Calculated properties

1. Li2Ti4O9 [P-3c1, trigonal]: DD-r2SCANH smallest vertical gap relative to the band gap Eg, both from DD-r2SCANH 0.10 eV
2. KLi2BO3 [Pnma, orthorhombic]: DD-r2SCANH smallest vertical gap relative to the band gap Eg, both from DD-r2SCANH 0.00 eV
3. MgHg2Se2S [Cmc21]: DD-r2SCANH with spin-orbit coupling smallest vertical gap relative to the band gap Eg, both from DD-r2SCANH 0.00 eV
4. PtSnS [P213]: DD-r2SCANH with spin-orbit coupling smallest vertical gap relative to the band gap Eg, both from DD-r2SCANH 0.30 eV
5. YSbO4 [P21/c, monoclinic]: DD-r2SCANH with spin-orbit coupling smallest vertical gap relative to the band gap Eg, both from DD-r2SCANH 0.04 eV
6. AgMg2GaTe4 [I-42m, tetragonal]: DD-r2SCANH with spin-orbit coupling smallest vertical gap relative to the band gap Eg, both from DD-r2SCANH 0.00 eV
7. Ba2SrTi3O9 [Cmm2, orthorhombic]: DD-r2SCANH with spin-orbit coupling smallest vertical gap relative to the band gap Eg, both from DD-r2SCANH 0.30 eV
8. La3ScO6 [R-3]: DD-r2SCANH with spin-orbit coupling smallest vertical gap relative to the band gap Eg, both from DD-r2SCANH 0.00 eV